DFT results

Crystal  Space group  Theory  Lowest optical phonon frequency at Γ (imaginary shown as negative) [1/cm]  Lattice thermal conductivity (κ_xx + κ_yy + κ_zz)/3 at room temperature [W m⁻¹ K⁻¹]  Lattice thermal conductivity perpendicular to the c axis at room temperature [W m⁻¹ K⁻¹]  Tr(κ_L)/3 at room temperature with zero isotopic mass variance [W m⁻¹ K⁻¹]
MgCd4Se3Te2  #160  PET-MAD-S 1.6 (machine-learned potential)  22.85  4.408  4.722  4.515